Simulation summary

SevenNet-0 (machine-learned potential) predicts that monoclinic Ga₃AlN₃As (Pm) (-1.2% biaxial strain parallel to (001)) (remark: doubtful: it relaxed to a cell whose proportions differ from the given one's by over 8%) has an energy relative to the unstrained cell of 1.171 meV/atom and a mean in-plane stress, positive in tension of -0.830 GPa.

MACE-MPA-0 (machine-learned potential) gives tetragonal NbVRu₂ (P4/mmm) a lowest optical phonon at the zone centre (negative if imaginary) of 66.60 cm⁻¹.

LDA gives trigonal Li₃LaSb₂ (P-3m1) a lowest optical phonon at the zone centre (negative if imaginary) of 88.72 cm⁻¹.

r²SCAN+D3(BJ) gives rhombohedral As₄Se₃ (R-3m) (at a pressure of 6 GPa) a lowest optical phonon at the zone centre (negative if imaginary) of 46.75 cm⁻¹.

r2SCAN predicts that cubic NaSrAs (F-43m) has an energy of formation of -1.0 eV/atom.

PBEsol gives La2GeTiO6 (R-3) an elastic constant C33 of 175.9 GPa, an elastic constant C44 of 26.49 GPa, a Poisson's ratio (Hill average) of 0.364, a longitudinal speed of sound in a polycrystal of 5.237 km/s, a transverse speed of sound in a polycrystal of 2.419 km/s and an elastic Debye temperature of 343.6 K.

r2SCAN gives cubic Cs₂KRhF₆ (Fm-3m) a lowest optical phonon at the zone centre (negative if imaginary) of 63.80 cm⁻¹, a mean electronic relative permittivity of 2.418, a long-wavelength refractive index (mean over directions) of 1.555 and a birefringence (extraordinary less ordinary index) of 0.000.

HSE06 predicts that rhombohedral GeTe (R-3m) has a density of states within about 0.4 eV of the Fermi level of 0.066 states/eV per atom.

LDA gives MgRhCuGa (F-43m) a volume of 13 Å³/atom.

PET-OMat-S (machine-learned potential) gives WPt2Ni (I-4m2) a volume of 14 Å³/atom.

PBEsol predicts that orthorhombic ZrPdIn (Cmcm) has a volume of 19 Å³/atom.

r2SCAN gives rock-salt HfC (Fm-3m) (uniaxial strain ε = +1.5% along [110]) a density of states within about 0.2 eV of the Fermi level of 0.123 states/eV per atom, a Drude plasma energy (mean over directions) of 3.704 eV, a resistivity times mean free path, ρλ (mean over directions) of 27.45 10⁻¹⁶ Ω m², an energy relative to the unstrained cell of 3.854 meV/atom and a uniaxial stress, positive in tension of 6.648 GPa.

HSE06+BSE gives rhombohedral Ca₂LaNbO₆ (R-3) (remark: doubtful) a binding energy of the lowest direct exciton of 1.082 eV, an energy of the lowest bright exciton of 4.356 eV and a refractive index at 589 nm with excitons of 2.183.

PBEsol predicts that trigonal NaCaLaBr₆ (P3) has a lowest optical phonon at the zone centre (negative if imaginary) of 46.73 cm⁻¹, a mean electronic relative permittivity of 4.283, a long-wavelength refractive index (mean over directions) of 2.070 and a birefringence (extraordinary less ordinary index) of 0.046.

PBEsol predicts that orthorhombic SrPd₂Pt₂Ag (Imm2) has a lattice constant a of 5.322 Å, a lattice constant b of 5.355 Å, a lattice constant c of 7.561 Å, a density of 12.31 g/cm³ and a mean distance to the nearest neighbour of 2.815 Å.

PET-OMat-S (machine-learned potential) gives InBr2I (P63/mmc) a volume of 49 Å³/atom.

HSE06 predicts that monoclinic Cs₅RbCl₂Br₄ (C2/m) has a highest zone-centre vibration of the computed cell of 112.5 cm⁻¹ and an energy of mixing from Cs3ClBr2 and Rb3ClBr2 in the Immm structure of 2.925 meV/atom.

r2SCAN gives rhombohedral In₃Ga₂B₂As₇ (R3m) a lowest optical phonon at the zone centre (negative if imaginary) of 31.43 cm⁻¹.

r2SCAN gives YCo (Cmcm) (on the lattice of YGe) a density of states within about 0.2 eV of the Fermi level of 0.973 states/eV per atom, a mean Fermi velocity of 2.680 10⁵ m/s, a spin polarisation near the Fermi level of -38.48 % and a largest spin moment on one atom of 1.517 μB.

r²SCAN+D3(BJ) predicts that trigonal TaZr₂S₅Se (P3m1) has an energy of formation of -1.5 eV/atom.

PBEsol predicts that CoNiZn2 (P4/mmm) has a bulk modulus of 181 GPa.

r²SCAN+D3(BJ) predicts that cubic BaCaY₄O₈ (F-43m) has a volume of 17 Å³/atom.

PBEsol predicts that orthorhombic Sr₂IrRuFe₂Si₄ (C222) has a net moment of 0.0 μB/atom.

MS2 gives trigonal Rb₂LiAlF₆ (P-3m1) ((11-20) biaxial strain, ε∥ = -3%, ε⊥ = 0) a calculated band gap of 7.9 eV.